Calculations on Pt₅Sc₂Pa₂Lu (P2₁/m, monoclinic) with DFT (r2SCAN) yield a volume of 20.5 Å³ per atom.
Calculations on AsO2Cl3 (C2/c) with r2SCAN+D4 yield a volume of 24.0 Å³ per atom.